First-principles data

[DFT-r2SCAN] La2FePd3As4 [C222] (remark: not the ground state): mean density of states in a window of roughly ±0.4 eV centred on EF = 0.415 states/eV per atom, spin polarisation of the electronic states near the Fermi level = -18.94 %, largest atomic spin magnetic moment = 2.889 μ_B
[DFT-PBEsol] Ta2WMoC4 [P3m1], Nb_Ta (site 1 of 2), 1 in 8: mean density of states in a window of roughly ±0.4 eV centred on EF = 0.482 states/eV per atom